Calculated properties

compound	symmetry	method	remark	result
Li4Sn2S5O	Cm, #8	SevenNet-0 (machine-learned potential)	without LO-TO splitting	maximum zone-center phonon frequency (no LO-TO splitting) 398 cm⁻¹
FeCoSi	P63/mmc, #194	DFT (LDA)	-	net spin moment 0.7 μ_B/atom